1. MgCdTe₂ (space group R3m, #160): r2SCAN and r2SCAN+rVV10 electronic contribution to the dielectric constant 6.08, ionic contribution to the dielectric constant 2.58, refraction index 2.47, birefringence Δn 0.022, sub-gap reflectivity R 0.179, high-frequency polarizability α∞ 20.4 Å³ per formula unit